According to r²SCAN, B on C's site next to interstitial F in 4H-SiC (P63mc) (4H polytype, charge +1, Cs symmetry, atom: the defect's F, with 1 B and 1 Si as neighbours) has an Einstein wavenumber ν̃_E in the stiffest direction with the remaining atoms held fixed of 769 1/cm, an Einstein wavenumber along the intermediate principal axis (all other atoms fixed) of 268 1/cm and an Einstein-oscillator wavenumber ν̃_E for one atom vibrating along its axis of smallest force constant in an otherwise rigid lattice of 205 1/cm.
At the rev-vdW-DF2 level, CH₃C(CH)O_ads → CH₃C(C)O_ads + H_ads on aluminum-terminated RuAl(100) shows a ν‡ (magnitude of the imaginary frequency, fixed slab) of 851 1/cm, a net Bader charge on the adsorbate in the activated complex of -2.64 e and a zero-point vibrational energy correction to the forward reaction barrier of -0.17 eV.
According to HSE06-D3(BJ)//r²SCAN+rVV10, the etch step (*Si)3Si(CH3) + HF(g) + HF(g) → (*Si)3SiF + CH4(g) + HF(g) (HF replacing CH3, with a second HF as the proton's relay) on Si(111):CH₃ (one CH₃ bound to each first-layer Si) (cell area 1.15 nm²) (remark: r2SCAN+rVV10 missed its lab check on barriers; a lower path may exist) has an Ea (from the adsorbed state) of 2.27 eV, a barrier height relative to the separated reactants of 1.80 eV and a transition-state energy relative to the adsorbed products of 3.49 eV.
At the optB86b-vdW on r²SCAN geometries level, vacancy-mediated titanium diffusion in VN (vanadium nitride) (P6̄m2, No. 187) (occupying the V lattice site, associated with a missing V atom) (remark: not checked against measurements) shows an impurity–vacancy binding energy (positive if attractive) of 0.33 eV.
At the r²SCAN level, NbP (niobium phosphide) (I4₁md, No. 109) (NbAs-type phase, stretched in the [001] direction under uniaxial stress conditions) shows a true stress at 30% elongation of 36.3 GPa, a true stress at 32.5% elongation of 36.7 GPa, a true stress at 35% elongation of 36.6 GPa and a true stress at 37.5% elongation of 35.8 GPa.
At the PBEsol on r²SCAN+rVV10 geometries level, perovskite BaTiO₃ with 2 K for Ba and 2 Ta for Ti per 8 formula units (single SQS, zero stress, space group Cm, pseudocubic a ≤ b ≤ c) (remark: not checked against measurements) shows a mean Born effective charge Z*aa of Ti of 6.35 e, a site-averaged b-axis Born effective charge of titanium of 6.35 e, an average c-axis Born charge of titanium of 5.83 e, a mean Born effective charge Z*aa of Ta of 8.08 e, a site-averaged b-axis Born effective charge of tantalum of 8.08 e and an average c-axis Born charge of tantalum of 7.79 e.
According to optB88-vdW//rev-vdW-DF2, Ti(N(CH3)2)3Cp adsorbed on Si-terminated C54-TiSi2(111) precovered with 17.6 Ti per nm² (supercell area of 1.82 nm²) (remark: the same calculation in rev-vdW-DF2 missed its lab check on clean surfaces) has a ΔEf (reference: Ti(N(CH₃)₂)3Cp gas) of -3.58 eV.
According to HSE06+D3(BJ)//r²SCAN+rVV10, Ru_4 cluster on the clean m-WO₃(001) surface (unreacted with the surface) (remark: the same calculation in r2SCAN+rVV10 missed its lab check; the program warned about an electronic state; the flat form isn't level) has an E(heaped or upright) − E(flat-lying) of 0.85 eV.
At the r²SCAN level, a Ga atom (bonded to 3 O and 1 H; to 4 O without the defect; 1.73 Å from the defect) at an O vacancy holding two H (charge +2; as one H on metal and a hydroxyl; the missing O was bonded to 3 Ga; nearest metals Ga at 1.8 Å, Ga at 1.8 Å, Ga at 2.5 Å, Ga at 3.3 Å and Ga at 3.4 Å) in amorphous Ga-Zn oxide (Ga:Zn = 5:1) (remark: not checked against measurements; a learned potential made the glass; without the cell's charged background, about 0.2 eV higher per unit of positive charge; with the core hole its sign may differ) shows an initial-state Ga 1s core-level binding energy shift relative to the Ga average in the defect-free film of 0.97 eV and a ΔEB(Ga 1s, initial state) with respect to the same site in the defect-free cell of 0.84 eV.
According to ωB97M-V//PBE0-D3(BJ), the gas-phase reaction MoBr4 + NH3 → MoBr3(NH2) + HBr (remark: not checked against measurements) has a Gibbs free energy of reaction at 700 K and 1 bar of 32 kJ mol⁻¹.
At the RPBE on r²SCAN+rVV10 geometries level, a short-circuited ZrN(111)/ZrO₂(001)/ZrN(111) capacitor with a polar Pca2_1 film and Zr-terminated electrodes (d = 8 cation planes, B1-phase ZrN strained to be commensurate with the film, one domain, abrupt junctions, P referred to the cubic fluorite parent phase) (remark: not checked against measurements; the electrode is strained by up to 6.2%; a band edge is near the Fermi level in r2SCAN+rVV10, so carriers may spill into the film) shows an out-of-plane electric field E_film (negative if opposed to the polarization P) of -3.1 MV/cm.
At the GGA-PBEsol level, H diffusion along the coincidence interface of Rh(111) with TiN(001) (matched at 16:11 surface cells, rotated by 4.3°, TiN strained by 2.4% and -0.8%) (remark: the same calculation in r2SCAN missed its lab check; an idealized interface) shows an activation energy for diffusion along [1̄01] (including any defect formation energy) of 0.36 eV, an activation energy for diffusion along [12̄1] (including any defect formation energy) of 0.36 eV, an activation energy in the easiest direction minus the bulk value of -0.13 eV and a minimum Qgb plus segregation energy, relative to lattice diffusion of -0.40 eV.
At the r²SCAN level, (101̄0) cleavage of Ti₂AlC (titanium aluminum carbide) (P6₃/mmc, No. 194) (MAX-phase structure, a corrugated cut whose sides interlock by 0.88 Å, with Al outermost on both sides) (remark: r2SCAN probably overstates the clean faces' magnetism; this cut was chosen for its relaxed work, and a flat one may break fewer bonds) shows a max. atomic magnetic moment (rigid cleavage, fully separated) of 0.18 μB.
At the r²SCAN level, Zn on In's site with added H near the interface of amorphous HfO2 on amorphous In2O3 (3.1 Å into the amorphous In2O3 from interface 1) (remark: one site in one model; shallow levels aren't counted; its depth differs with its charge) shows a q(EF = E_VBM), a-In₂O₃ of 2 e and a q at EF = E_CBM of amorphous In₂O₃ of 0.00 e.
According to r²SCAN, an O atom (bonded to 4 In; 3.37 Å from the defect) at an O vacancy with one H 2.6 Å away (charge -1; as H on metal; the missing O was bonded to 2 In and 1 Ga; the metals nearest to the vacant site are In at 1.4 Å, In at 1.9 Å, Ga at 2.2 Å, In at 3.4 Å and In at 3.4 Å) in amorphous In-Ga-O with In:Ga = 2:1 (remark: such values missed their lab check; a learned potential made the glass; metals trap two of the electrons, and in HSE06 such forms are almost never as stable as charge +1) has a ¹⁷O quadrupole coupling C_Q (eQV_zz/h) of 2.09 MHz and a quadrupolar asymmetry parameter ηQ of 0.66.
According to HISS, C on Si's site near the interface of nitrided SiO2 on 4H-SiC(11-20) (2.3 Å into the 4H-SiC from interface 1) (remark: one site in one model; one charge is only metastable; the same calculation in HSE06 missed its lab check) has a 0/-1 trap level above the valence band edge of 4H-SiC of 3.80 eV, a 0/-2 trap level above the valence band edge of 4H-SiC of 3.83 eV and a -1/-2 trap level above the valence band edge of 4H-SiC of 3.86 eV.
At the RPBE level, S diffusion along the Σ11 (332)[11̄0] symmetric tilt grain boundary in fcc Cu (remark: the same calculation in r2SCAN missed its lab check) shows a migration energy of the substitutional sulfur–copper vacancy complex along [11̄0] of 0.73 eV, a migration energy of the substitutional sulfur–copper vacancy complex along [113̄] of 0.89 eV, an energy barrier for S interstitial or interstitialcy migration along [11̄0] of 0.53 eV and an energy barrier for S interstitial or interstitialcy migration along [113̄] of 1.45 eV.
According to rev-vdW-DF2, the band of the antisymmetric deformation of CH3 bonded to Ir (mixed with the antisymmetric deformation of CH3 bonded to Pt; 2 modes per cell) at the reacting site after the step Pt(MeCp)Me3 → Pt(MeCp)Me2* + Me* on clean Ir(111) (1.0 nm² surface cell) (remark: such values missed their lab check in r2SCAN+rVV10; other bonds also changed, which the equation doesn't show; the product may have lower forms) has an intensity-weighted average harmonic wavenumber of 1377 1/cm.
According to DD-RSH-CAM, Br_{O} in hafnon (hafnium silicate) (remark: this method missed its lab check) has a (+/−) defect level above the top of the valence band of 6.17 eV and a (+/−) defect level below the bottom of the conduction band of 2.73 eV.
At the transition-state theory on ωB97M-V//r²SCAN+rVV10 with a CCSD(T) cluster correction level, the ligand transfer F* + AlCl3 → Cl* + AlFCl2, which hands Cl to a top Si atom (originally bonded to 3 O and 1 F) on amorphous SiO2 with 4.1 F per nm² (1.45 nm² cell) (remark: r2SCAN+rVV10 missed its lab check on barriers; a higher saddle may lie on the way; one patch of a glass that a learned potential made; the products lie above the transition state; the surface is metastable, as it has a lower form) shows a log10 of the reaction rate per free site (s⁻¹) from the gas at 1 Torr and 150 °C of -3.9, a log10 of the reaction rate per free site (s⁻¹) from the gas at 1 Torr and 250 °C of -3.0, a log10 of the reaction rate per free site (s⁻¹) from the gas at 1 Torr and 350 °C of -2.4, a log10 of the kinetic constant in s⁻¹ for the adsorbed molecule passing over the barrier at 150 °C of -1.7, a log10 of the kinetic constant in s⁻¹ for the adsorbed molecule passing over the barrier at 250 °C of 0.9 and a log10 of the kinetic constant in s⁻¹ for the adsorbed molecule passing over the barrier at 350 °C of 2.7.
At the r²SCAN level, vacancy-mediated tungsten diffusion in intermetallic Ru₂Al₃ (I4/mmm, No. 139) (occupying the Ru lattice site, associated with a missing Ru atom) shows a magnetic moment of W at the transition state of 0 μB, a transition-state relaxation volume of 9.3 Å³, a d_min(W-Al) at the TS of 2.61 angstrom and a d_min(W-Ru) at the TS of 2.68 angstrom.
According to GGA-PBEsol, the band of the rock of CH3 bonded to Si (mixed with the antisymmetric Si-C stretch of CH3 bonded to Si; the 2nd highest in wavenumber of 3 such; 2 modes per cell) at the reacting site after the step N-H* + SiMe3(NMe2) → N-SiMe3* + HNMe2 on GaN(101̄0) fully covered with Ga–NH₂ and N–H groups (one adsorbate per top-layer Ga or N) (1.0 nm² surface cell) (remark: another conformer than in r2SCAN+rVV10; the product may have lower forms) has an intensity-weighted average harmonic wavenumber of 738 1/cm.
According to HSE, Mo_{C} in C (carbon) (Fd3̄m, No. 227) (charge -1, spin 1/2, about D2d symmetry, nucleus: C with 4 C at 1.53 to 1.55 Å, 4.38 Å from the atom with the most spin, mean of 4 alike) has an isotropic HFCC for ¹³C of 2.48 MHz, a ¹³C anisotropic hyperfine parameter b (A∥ = a + 2b) of 0.24 MHz and a Voronoi spin population of the atom of 0.001 electrons.
At the rev-vdW-DF2 level, the reaction Si₂Cl₆* → 2 SiCl₃* on Si-terminated NiSi₂(111) precovered with 15.6 Ni per nm² (supercell area of 1.15 nm²) (remark: this method missed its lab check on clean surfaces' barriers; only an estimate, as no saddle converged; further bonds break past the saddle) shows a barrier height from the adsorbed reactant to the transition state of 0.22 eV, a reverse reaction barrier with respect to separately adsorbed products of 2.69 eV and a transition-state energy referenced to the vapour-phase reactant of -0.81 eV.